With HSE06 with spin-orbit coupling, we obtain for hexagonal GeSb4Te7 a difference between the direct and fundamental band gaps (HSE06+SOC) of 0.00 eV and an Eg(HSE06) − Eg(HSE06+SOC) of 0.42 eV. Calculations on Be2Sn2AsP3 (space group C2) with HSE06 with spin-orbit coupling yield a difference between the direct and fundamental band gaps (HSE06+SOC) of 0.14 eV and an Eg(HSE06) − Eg(HSE06+SOC) of 0.03 eV. With HSE06 with spin-orbit coupling, we obtain for BaAlO(BO3) (space group P21/c, no. 14) a difference between the direct and fundamental band gaps (HSE06+SOC) of 0.25 eV and an Eg(HSE06) − Eg(HSE06+SOC) of 0.01 eV. Calculations on PbTeSe3 (space group Pnma) with HSE06 with spin-orbit coupling yield a difference between the direct and fundamental band gaps (HSE06+SOC) of 0.24 eV and an Eg(HSE06) − Eg(HSE06+SOC) of 0.10 eV. Calculations on Bi2W3O10(TeO3)2 (space group C2/c, no. 15) with HSE06 with spin-orbit coupling yield a difference between the direct and fundamental band gaps (HSE06+SOC) of 0.08 eV and an Eg(HSE06) − Eg(HSE06+SOC) of 0.26 eV. With HSE06 with spin-orbit coupling, we obtain for Cu2CdGeTe3Se (space group Cm, no. 8) a difference between the direct and fundamental band gaps (HSE06+SOC) of 0.07 eV and an Eg(HSE06) − Eg(HSE06+SOC) of 0.16 eV. Calculations on Tl2Ag2TiS4 (space group P42/mcm, no. 132) with HSE06 with spin-orbit coupling yield a difference between the direct and fundamental band gaps (HSE06+SOC) of 0.54 eV and an Eg(HSE06) − Eg(HSE06+SOC) of 0.13 eV. Calculations on Sc3InS6 (space group R3, no. 146) with HSE06 with spin-orbit coupling yield a difference between the direct and fundamental band gaps (HSE06+SOC) of 0.46 eV and an Eg(HSE06) − Eg(HSE06+SOC) of 0.02 eV. With HSE06 with spin-orbit coupling, we obtain for HfTi2O6 (space group C2/m) a difference between the direct and fundamental band gaps (HSE06+SOC) of 0.19 eV and an Eg(HSE06) − Eg(HSE06+SOC) of 0.00 eV. With HSE06 with spin-orbit coupling, we obtain for RbBiS2 (space group R-3m, no. 166) a difference between the direct and fundamental band gaps (HSE06+SOC) of 0.37 eV and an Eg(HSE06) − Eg(HSE06+SOC) of 0.57 eV. With HSE06 with spin-orbit coupling, we obtain for AgZnGaSe3 (space group I-42d, no. 122) a difference between the direct and fundamental band gaps (HSE06+SOC) of 0.00 eV and an Eg(HSE06) − Eg(HSE06+SOC) of 0.08 eV. With HSE06 with spin-orbit coupling, we obtain for K2PtAs2 (space group Cmcm, no. 63) a difference between the direct and fundamental band gaps (HSE06+SOC) of 0.01 eV and an Eg(HSE06) − Eg(HSE06+SOC) of 0.01 eV. Calculations on CsBSe3 (space group P21/c, no. 14) with HSE06 with spin-orbit coupling yield a difference between the direct and fundamental band gaps (HSE06+SOC) of 0.12 eV and an Eg(HSE06) − Eg(HSE06+SOC) of 0.01 eV. Calculations on ordered CdSiAs0.5P1.5 (space group C2, no. 5) with HSE06 with spin-orbit coupling yield a difference between the direct and fundamental band gaps (HSE06+SOC) of 0.00 eV and an Eg(HSE06) − Eg(HSE06+SOC) of 0.01 eV. Calculations on bismuthinite (Bi2S3) (space group Pnma, no. 62) with HSE06 with spin-orbit coupling yield a difference between the direct and fundamental band gaps (HSE06+SOC) of 0.02 eV and an Eg(HSE06) − Eg(HSE06+SOC) of 0.52 eV. With HSE06 with spin-orbit coupling, we obtain for Bi2GeS4 (space group R-3m) a difference between the direct and fundamental band gaps (HSE06+SOC) of 0.02 eV and an Eg(HSE06) − Eg(HSE06+SOC) of 0.49 eV.